Computed values

With MACE-MPA-0+D3(BJ) (machine-learned potential), we obtain for ordered RbTa0.5Nb0.5O3 (space group Amm2) a formation energy of -2.7 eV atom⁻¹.

With rSCAN, we obtain for RbAgMgCl4 (space group I4mm) a formation energy of -1.6 eV atom⁻¹.

With MACE-MPA-0 (machine-learned potential), we obtain for Be1 Se3 Te2 Zn4 (space group Imm2) a formation energy of -0.6 eV atom⁻¹.

Calculations on Ru2 Sb2 Y1 (space group I4/mmm) with revTPSS yield a formation energy of -0.4 eV atom⁻¹.

Calculations on Al9 Ti2 W1 (space group Fmmm) with HSE06 (remark: doubtful: it includes the strain energy of another functional's geometry) yield a formation energy of -0.4 eV atom⁻¹.

Calculations on Mo2 Ni1 Pt1 Ti8 (space group I4/mmm) with r2SCAN yield a formation energy of -0.3 eV atom⁻¹.

With SOGGA11, we obtain for YTeBr (space group Pmmn) (remark: doubtful: it includes the strain energy of another functional's geometry) a formation energy of -1.7 eV atom⁻¹.

With LDA, we obtain for Ag1 Ba1 Na1 S1 Sn1 Te3 (space group P1) (remark: doubtful: it includes the strain energy of another functional's geometry) a formation energy of -0.7 eV atom⁻¹.

With BEEF-vdW, we obtain for CdAgPt2In2 (space group P-4m2) a formation energy of -0.3 eV atom⁻¹.

Calculations on NiCr (space group Pmma) with RPA@r2SCAN (remark: doubtful: it includes the strain energy of another functional's geometry) yield a formation energy of 0.1 eV atom⁻¹.

With LDA, we obtain for TiRh4Pt (space group F-43m) (remark: doubtful: it includes the strain energy of another functional's geometry) a formation energy of -0.1 eV atom⁻¹.

With rSCAN, we obtain for Cd2 Hg1 S2 Te1 (space group P3m1) (remark: doubtful: it includes the strain energy of another functional's geometry) a formation energy of -0.5 eV atom⁻¹.